Formula & Space group & System & Functional & Remark & Result \\
\hline
ferroelectric LiTaO$_3$ & - & tin substituting for tantalum (Sn$_\text{Ta}$) & HSE & the carriers may be the host's own; a charge may not be stable; not checked against measurements & highest stable charge 3 e \\
thermal ALD of TiSi2 on Si-terminated C49-TiSi2(021) (axes a < c < b) from Ti(CH3)2Cp2, then SiH3CH3 & - & doses: 10 Pa for 2 s then 100 Pa for 10 s, with 5 s purges & a mean-field microkinetic model on r²SCAN+rVV10//rev-vdW-DF2 (worse than guessing on published processes) & this model missed its lab check; the model has no sink for the precursor's carbon, so any that stays limits growth; no growth of TiSi2, with solid SiC favoured; that may be false, as this functional puts deposition too far uphill & net Si growth per cycle (100 °C) 0.00 atoms/nm²; net Ti growth per cycle (100 °C) 0.00 atoms/nm²; net Si growth per cycle (200 °C) 0.00 atoms/nm²; net Ti growth per cycle (200 °C) 0.00 atoms/nm²; net Si growth per cycle (300 °C) 0.00 atoms/nm²; net Ti growth per cycle (300 °C) 0.00 atoms/nm² \\
initially adsorbate-free Al(100) slab with F added at an areal density of 3.1 nm⁻² & - & recoil ejection of AlF from the surface, single trajectory, E$_{recoil}$ = 5.907 eV, whole-group kick of AlF (shared ligands counted) outward along the surface normal, 7 Al-Al + 1 F-Al anchoring bonds, Al depth 3.82 Å below the highest atom, 1.27 nm² cell at 0 K & r²SCAN molecular dynamics & - & gain in potential energy (at 155.12 fs) 3.78 eV; gain in potential energy (at 194.35 fs) 3.94 eV; gain in potential energy (at 249.92 fs) 3.92 eV; gain in potential energy (at 312 fs) 3.86 eV; gain in potential energy (at 347.32 fs) 4.83 eV \\
single added water, H₂O or 2OH, in amorphous In–Ga–O (In:Ga = 2:1 at.) & - & - & HSE & a learned potential made the glass; not checked against measurements, and a related check on crystals missed & standard deviation over sites beside voids of the energy as two hydroxyls less that as the whole molecule 0.39 eV \\
Al(CH$_3$)$_2$Cl* → Al(CH$_3$)$_2$* + Cl*, Al/Cu-terminated θ-CuAl$_2$(101) & - & - & optB88-vdW//rev-vdW-DF2 & the same calculation in rev-vdW-DF2 missed its lab check; the top lies below the separated reactants or products & activation barrier from the adsorbed reactant 0.06 eV; energy of the transition state relative to the gas-phase reactant -1.24 eV \\
HfB$_2$ (hafnium boride) & #191 & Nb$_\text{i}$ diffusion & r²SCAN & not checked against measurements; may not be converged with the cell's size & solution energy at the highest saddle (against bulk Nb) 16.25 eV \\
adsorbate-free β-Ga$_2$O$_3$(010) & - & C atom (bonded to 3 H and C) of intact adsorbed EtOH, areal coverage of 0.73 per square nanometer & r²SCAN+rVV10 & the surface is metastable, as it has a lower form & bond length C-H 1.09 Å; bond length C-C 1.51 Å; height above the adsorbate-free surface's top heavy atom 2.4 Å \\
intermediate for aqueous cleavage of the Zr-O bond in the ZrF$_3$-OZr(OH)$_3$ cluster model of ZrO$_2$ by HF in the presence of H$_3$O⁺ & - & 3 further explicit waters, etchant at 1 mol/L, its parts already together, a path on which the metal first binds the new group; at this point: with the bond whole and a new group other than water on the metal & B3LYP-D4/C-PCM & - & Zr-O distance (bond to the leaving group) 2.187 Å \\
aminated monoclinic HfO2(001), with 3.8 bridging NH2 and 3.8 bridging OH per nm², after adding 3.8 HF per nm² & - & one impact of a neutral 25 eV Ar atom, perpendicular impact on a slab at 0 K, lateral offsets of 0.12 Å from F lying 0.3 Å above the uppermost host atom and 1.94 Å from Hf lying 0.8 Å below it, depth positive below that atom & r²SCAN molecular dynamics & one trajectory, not a mean & distance from the projectile to its nearest atom (at 1.2 fs) 3.00 Å; distance from the projectile to its nearest atom (at 7.1 fs) 2.67 Å; distance from the projectile to its nearest atom (at 13 fs) 2.27 Å; distance from the projectile to its nearest atom (at 19 fs) 1.71 Å; distance from the projectile to its nearest atom (at 22.7 fs) 1.55 Å; distance from the projectile to its nearest atom (at 29.2 fs) 1.84 Å \\
electron-impact cracking of NbF$_3$Cl$_2$ gas to NbF$_2$Cl$_2$⁺ + F + 2e⁻ & - & - & CCSD(T)//ωB97X-D3(BJ) & not checked against measurements & thermochemical threshold energy at 0 K 12.92 eV \\
β-Ga$_2$O$_3$($\bar{2}$01) capped with amorphous Al$_2$O$_3$ & - & Al atom (bonded to 4 O at 1.75 to 1.87 Å; 2.4 Å from the defect's centre; 0.1 Å into the amorphous Al2O3 from the interface) at an O vacancy with added H (charge +3; 1.6 Å into the amorphous Al2O3 from the interface) in a stack & HSE06 ΔSCF & atoms' shifts narrowly missed their lab check; one small model of the interface; the glass has partly ordered; includes a wider rearrangement of the stack; atoms move off their sites; the passivant doesn't stay bonded at the defect; the frozen core made Al's shifts 12% off in test molecules & core-level Al 2p binding-energy shift (relative to the same atom without the defect) 0.86 eV \\
polar orthorhombic (Pca21) ZrO2 with Mg on 6.25% of the cation sites and Mo on 6.25% of the cation sites & - & stress-free, one quasi-random Zr28Mg2Mo2O64 cell, uniform polarization reversal with the polar and spacer layers swapping roles & DFT-LDA & not checked against measurements & energy of the reversed state relative to the start, with the dopants left in place 4.7 meV per formula unit; spontaneous polarization (half the charge switched along c) 56.1 μC/cm² \\
aqueous hydrolytic cleavage of Si-N in SiF$_2$-NH within the SiF$_2$NH(SiH$_2$NH)$_3$ ring, a model for silicon nitride & - & 3 additional explicit water molecules, pure water, associative mechanism & r²SCAN-D4/SMD//B3LYP-D4 & this method missed its lab check & Gibbs energy of the reactant complex relative to the separated reactants (25 °C) 19.4 kJ/mol; Gibbs energy of the first transition state relative to the separated reactants (Si-O forms, 25 °C) 37.5 kJ/mol; Gibbs energy of the first intermediate relative to the separated reactants (adduct, 25 °C) 18.6 kJ/mol; Gibbs energy of the second transition state relative to the separated reactants (H transfer, 25 °C) 25.3 kJ/mol; Gibbs energy of the second intermediate relative to the separated reactants (adduct, 25 °C) 13.4 kJ/mol; Gibbs energy of the third transition state relative to the separated reactants (H transfer, 25 °C) 15.0 kJ/mol \\
rutile GeO$_2$ & #136 & palladium substituting for germanium (Pd$_\text{Ge}$), charge state 0 & r²SCAN & such values missed their lab check & initial-state O 1s binding-energy shift from the perfect crystal (mean over 4 atoms 2.0 Å from the defect's centre, the lower in value of 2 sorts there) 0.19 eV; initial-state O 1s binding-energy shift from the perfect crystal (mean over 2 atoms 2.0 Å from the defect's centre, the higher in value of 2 sorts there) 0.29 eV; initial-state Ge 2p binding-energy shift from the perfect crystal (mean over 2 atoms 2.9 Å from the defect's centre) -0.13 eV; initial-state O 1s binding-energy shift from the perfect crystal (mean over 4 atoms 3.3 Å from the defect's centre) 0.02 eV; initial-state Ge 2p binding-energy shift from the perfect crystal (mean over 3 atoms 3.4 Å from the defect's centre) -0.02 eV \\
Cl adatom on Si-terminated TaSi$_2$(10$\bar{1}$2) at an Si precoverage of 11.8 nm⁻² & - & periodic surface cell of 1.53 square nanometres & RPBE//rev-vdW-DF2 & the same calculation in rev-vdW-DF2 missed its lab check on clean surfaces & adsorption energy (negative if bound) -3.40 eV; change in adsorption energy from the clean surface (positive if weaker) -0.29 eV \\
GaN (gallium nitride) & - & beryllium-sulfur pair (Be$_\text{Ga}$–S$_\text{N}$), charge 0, Cs symmetry, local vibrational mode: the 5th highest of 5, mostly of atoms other than the defect's Be, in a phonon gap & r²SCAN & - & share of the mode's kinetic energy (on an S 2.14 Å from the defect's Be) 0.45; share of the mode's kinetic energy (on a nearby Ga, the highest in share of 3 such) 0.10; share of the mode's kinetic energy (on a nearby Ga, the 2nd highest in share of 3 such) 0.09; share of the mode's kinetic energy (on a nearby Ga, the 3rd highest in share of 3 such) 0.09 \\
manganese at the coincidence-lattice interface between Mo(110) and the N-terminated (000$\bar{1}$) face of wurtzite-structure AlN & - & substituting on the most compressed Mo site, one solute atom per 0.84 nm², matched at 6:5 surface cells, rotated by 19.5°, AlN strained by 1.4% and -0.6% & r²SCAN & not checked against measurements; an idealized interface, with no sites tried inside the AlN & segregation energy from a substitutional site in bulk Mo (negative if bound) -0.49 eV \\
an extra Ir atom in amorphous La2O3 & - & charge -1, Fermi level at mid-gap, mean over cells' lowest sites & r²SCAN+rVV10 on r²SCAN geometries & not checked against measurements; a learned potential made the glass; charge or spin leaves the guest in some cells; an electronic state is unsure; the glass settled further in some cells & solution energy (against bulk Ir) 2.76 eV; solution energy (against a free Ir atom) -4.82 eV \\
amorphous WO3 & - & reaction W-O + H2S → W-SH + H-O of one molecule with one W-O bond, at one 1.7 Å bond picked for a low product, with the attacked W bonded to 4 O, and the leaving O to 1 W & r²SCAN on r²SCAN+rVV10 geometries & not checked against measurements; a learned potential made the glass; other bonds change too; its cells are open ones, with large voids; the search is unsure in glasses with a metal & energy of the molecule beside the bond before it reacts (relative to the free gas and the empty glass) -0.12 eV \\
the reaction AlCl3* → AlCl2* + Cl* on Al-terminated Al3Ti(110) precovered with 3.6 CH3CH(CH3)O per nm² & - & 1.4 nm² cell & optB88-vdW//rev-vdW-DF2 & the same calculation in rev-vdW-DF2 missed its lab check on clean surfaces' barriers; the layer rearranges into a higher form than its reference, and a lower one may exist; no saddle was found on the path & energy of the proposed path's top relative to the gas-phase reactant -1.85 eV; energy of the proposed path's top less that on the clean surface, both relative to the gas -0.05 eV \\
rutile TiO2 & P42/mnm & Mg on Ti's site next to a vacancy of O, charge +1, spin 1/2, about C1 symmetry, nucleus: O with 3 Ti at 1.93 to 2.14 Å, 2.58 Å from the atom with the most spin & DD-PBE0 on HSE06 geometries & this charge is never the stable one & isotropic ¹⁷O hyperfine coupling a -10.2 MHz; axial ¹⁷O hyperfine coupling b (A∥ = a + 2b) -12.0 MHz; quadrupole coupling eQVzz/h of ¹⁷O -1.78 MHz; net spin on the atom (in its Voronoi cell) 0.071 electrons \\
substitutional lithium on an zirconium site in a-Ni$_{50}$Zr$_{50}$ & - & site-averaged & PBEsol on r²SCAN geometries & the same calculation in r2SCAN missed its lab check; a learned potential made the glass; only 1 site gave a value; sites were chosen for an easy hop of the host's atom & activation energy of the vacancy hop relative to Zr's own (barrier difference less binding) 0.05 eV \\
reaction Ru(Me-amd)2(CO)2* → Ru(Me-amd)2(CO)* + CO* on Ru(10-15) precovered with 11.8 H per nm² & - & 1.69 nm² cell, Me-amd: N,N'-dimethylacetamidinate & harmonic transition-state theory on rev-vdW-DF2 & this method missed its lab check on clean surfaces' barriers; any barrier to entering the layer is left out; DFT didn't follow the whole path; may be too fast, as any rise to the separated fragments isn't counted & log10 of the reaction probability per collision from the gas (300 °C, if the layer doesn't block it) 0.0 \\
amorphous In-Ga-Zn oxide (In:Ga:Zn = 3:1:2) & - & O atom (neighbours Zn at 2.02 Å (which has 5 O), In at 2.11 Å (5 O), In at 2.19 Å (5 O), In at 2.21 Å (5 O); 2.55 Å from the defect) at an O vacancy holding two H (charge 0; as two H on metals; the missing O was bonded to 4 In; nearest metals In at 2.1 Å, In at 2.2 Å, In at 2.5 Å, In at 2.5 Å and Ga at 3.6 Å) & HSE06 ΔSCF on r²SCAN geometries & not checked against measurements; a learned potential made the glass & core-level O 1s binding-energy shift (relative to its element's mean in the defect-free film) 0.16 eV \\
additional N atom in a-Ru$_{72}$B$_{28}$ & - & not ZPE-corrected, mean across cells & PBEsol on rescaled r²SCAN geometries & not checked against measurements; an unconverged hop may be higher; for H in metallic glasses such barriers are mostly above the measured ones; a learned potential made the glass & activation energy of permeation (per atom, from N2 gas) 1.62 eV \\
amorphous oxide of Ga and Zn in the atomic ratio 5:1 & - & Ga atom (bonded to 4 O; to 5 O without the defect; 2.54 Å from the defect) at interstitial H (charge -1; as a hydroxyl; nearest metals Ga at 2.4 Å, Ga at 2.5 Å, Ga at 2.6 Å, Ga at 3.1 Å and Ga at 3.2 Å) & LAK on r²SCAN geometries & such values missed their lab check; a learned potential made the glass; metals trap two of the electrons; includes a lasting rearrangement of the glass & quadrupole coupling C_Q of ⁷¹Ga 25.5 MHz \\
Hf & P63/mmc & Mn migration by the vacancy mechanism, on Hf's site, paired with a vacancy of Hf & r²SCAN & not checked against measurements & migration barrier (within the (001) plane) 1.01 eV; upper bound on the migration barrier (in all three dimensions) 1.11 eV; top of the highest hop in which the guest moves (above the lowest guest-vacancy pair) 1.01 eV; solute-vacancy binding energy (positive if they attract) 0.00 eV \\
uncovered W(110) substrate & - & one impact of a neutral 35 eV Ar atom, normal incidence, aimed at a point 0.1 Å from the middle of the widest gap between the top atoms, trajectory passing 1.57 Å and 1.73 Å from two topmost W atoms, slab at 0 K, at peak force on the projectile & r²SCAN+rVV10 on r²SCAN geometries & not checked against measurements; one trajectory, not a mean & potential energy (relative to the slab at rest and the projectile far away) 15.93 eV \\
monoclinic ZrO$_2$ & #14 & vanadium substituting for zirconium, charge +2, spin 1/2, about C1 symmetry, nucleus: Zr with 7 O at 2.01 to 2.32 Å, 2.15 Å from the atom with the most spin & HSE & hardly checked against measurements for such a metal; a lower, rearranged state exists; the isotropic part is numerically unsure by about 3 MHz; the isotropic part lacks core polarization & principal ⁹¹Zr hyperfine value (smallest in size) 11.0 MHz; principal ⁹¹Zr hyperfine value (middle in size) 12.0 MHz; principal ⁹¹Zr hyperfine value (largest in size) 13.0 MHz \\
the gas-phase ion-pair formation e⁻ + AsMe2(tBu) → AsMe2⁻ + tBu⁺ + e⁻ & - & - & r²SCAN-D4//ωB97X-D3(BJ) & not checked against measurements & thermochemical threshold energy at 0 K 8.34 eV \\
Si & - & rhodium interstitial (Rh$_\text{i}$), charge +1, spin 1, about Td symmetry, nucleus: Rh with 10 Si at 2.45 to 2.75 Å, part of the defect and with the most spin & HSE & transition-metal guests' couplings missed their lab check; the orbital term is left out, and may be large & principal ¹⁰³Rh hyperfine value (smallest in size) 30.8 MHz; principal ¹⁰³Rh hyperfine value (middle in size) 30.8 MHz; principal ¹⁰³Rh hyperfine value (largest in size) 30.8 MHz; core-polarization part of the isotropic ¹⁰³Rh hyperfine coupling 8.67 MHz \\
amorphous In-Ga-Zn oxide (In:Ga:Zn = 5:1:6) & - & O atom (bonded to 3 In and 1 Ga; 3.33 Å from the defect) at interstitial H (charge -1; as a hydroxyl; nearest metals Zn at 2.5 Å, Zn at 2.6 Å, Ga at 2.6 Å, Zn at 2.7 Å and Zn at 3.0 Å) & r²SCAN & not checked against measurements; a learned potential made the glass; it may ionize in a larger cell; metals trap two of the electrons, and in HSE06 such forms are almost never as stable as charge +1; includes a lasting rearrangement of the glass; without the cell's charged background, about 0.2 eV higher per unit of positive charge; with the core hole its sign may differ & initial-state O 1s binding-energy shift (relative to its element's mean in the defect-free film) -0.34 eV; initial-state O 1s binding-energy shift (relative to the same atom without the defect) 0.12 eV \\